Calculated properties

[transition-state theory on r2SCAN+rVV10] bare Mo(110) surface, reaction [O]* + Mo(CO)6 → [O]Mo(CO)5* + CO at a full inhibitor layer of butanoic acid (bound by nPrCOOH → C4H7O* + O* + ½ H2; 3.9 per nm²), 10 Pa gas pressure, 1.54 nm² cell (remark: not checked against measurements; an unconfirmed saddle; with estimated vibrations): E_a(from adsorbed state, 250 °C) in the Arrhenius rate law = 1.49 eV, base-10 logarithm of the Arrhenius A factor for reaction from the adsorbed precursor state in s⁻¹ at 250 °C = 9.0, lg(k/s⁻¹) for the reaction starting from the adsorbed state, 250 °C = -5.4, log10(k_rev/s⁻¹) at 250 °C = 7.3, log10 of the reaction probability per surface collision at 250 °C = -18.1
[r2SCAN+rVV10] substrate-free Hf0.5Zr0.5O2 film with a thickness of 6 cation layers, cut parallel to the (001) plane of the polar Pca21 crystal, polar direction c, Hf/Zr/Hf/Zr plane sequence, per 26 Å² cell the positive face gains 1 F⁻ and the negative face an equal number of H⁺ (remark: not checked against measurements): interlayer separation Δz between cation planes 1 and 2 (plane 1 at the positive polar surface) = 2.390 Å, interlayer separation Δz between cation planes 2 and 3 (plane 1 at the positive polar surface) = 2.510 Å, interlayer separation Δz between cation planes 3 and 4 (plane 1 at the positive polar surface) = 2.513 Å, interlayer separation Δz between cation planes 4 and 5 (plane 1 at the positive polar surface) = 2.539 Å, interlayer separation Δz between cation planes 5 and 6 (plane 1 at the positive polar surface) = 2.497 Å
[HSE] non-crystalline Ga-Zn oxide of metal composition Ga:Zn = 1:2, O vacancy (charge +1; the missing O was bonded to 4 Zn; nearest metals Zn at 1.8 Å, Zn at 2.4 Å, Zn at 2.5 Å, Zn at 2.5 Å and Ga at 3.2 Å) (remark: not checked against measurements; a learned potential made the glass): E_q − ½(E_(q−1) + E_(q+1)) (> 0: charge state q never stable) = 0.33 eV
[r2SCAN+rVV10] initially bare amorphous HfO2, after adsorbing 0.8 HCl per nm², 1.20 nm² cell (remark: from a provisional projection; one patch of a glass that a learned potential made): ICOHP(H-O), mean for added H bonded to 1 O = -9.27 eV, ICOBI bond index of the H–O bonds, averaged over added H with O coordination number 1 = 0.79